derived from VASP (r2SCAN) and from the RPA on formation and cohesion (on r2SCAN's orbitals) predicts that InMoF6 (R-3) has a RPA correction to the DFT formation energy of 0.20 eV atom⁻¹.
derived from VASP (r2SCAN) and from the RPA on formation and cohesion (on r2SCAN's orbitals) gives CuO (P4_2/mmc, #131) a RPA correction to the DFT formation energy of 0.05 eV atom⁻¹.
derived from VASP (r2SCAN) and from the RPA on formation and cohesion (on r2SCAN's orbitals) predicts that Cu4I3Br (I-42m, #121) has a RPA correction to the DFT formation energy of -0.11 eV atom⁻¹.
derived from our DFT code (r2SCAN) and from the RPA on formation and cohesion (on r2SCAN's orbitals) predicts that Sr2HfRuO6 (I4/m, #87) has a RPA correction to the DFT formation energy of 0.05 eV atom⁻¹.
derived from our DFT code (r2SCAN) and from the RPA on formation and cohesion (on r2SCAN's orbitals) gives arsenopyrite-type FeAsTe a RPA correction to the DFT formation energy of -0.17 eV atom⁻¹.